DFT results

Q: What does PBEsol give for hexagonal Hf5Ge3 (P63/mcm) (pressurized to 16 GPa)?
A: The density of states within about 0.4 eV of the Fermi level is 0.439 states/eV per atom.